HZO in Pc, nearest-neighbor C_O–Y_Zr pair, polar orthorhombic phase, Hf and Zr in alternate (001) planes, charge +2, spin 1/2, on the O site with 2 Hf and 2 Zr at a mean 2.19 Å, about C1 symmetry, nucleus: O with 1 C at 1.39 Å, 2 Zr at 2.19 to 2.36 Å and 1 Hf at 2.27 Å, 1.39 Å from the atom with the most spin by DFT-HSE06 -> ¹⁷O HFC principal value Aii (lowest in magnitude) 2.93 MHz, ¹⁷O HFC principal value Aii (second largest in magnitude) 5.20 MHz, largest-magnitude principal value of the ¹⁷O hyperfine tensor -37.4 MHz, core spin-polarisation contribution to A_iso(¹⁷O) 9.68 MHz